First-principles data

Calculations on Li₄SiGeTe₆ (Pmm2) ((1,1) superlattice) with HSE yield a mean distance from Ge to its 4 nearest neighbours of 2.614 Å. With HSE, we obtain for Zn₂SiGeP₂Sb₂ (P1) ((1,1) superlattice) a mean distance from Ge to its 4 nearest neighbours of 2.491 Å.